| compound | space group | case | method | mean W 4f7/2 core-electron binding energy (CEBE) neglecting final-state effects [eV] | largest initial-state W 4f7/2 core-level shift between any two sites [eV] |
|---|---|---|---|---|---|
| LiZnTiWO6 | R3, No. 146 | element: W | r²SCAN, initial state alone | 34.17 | 0.00 |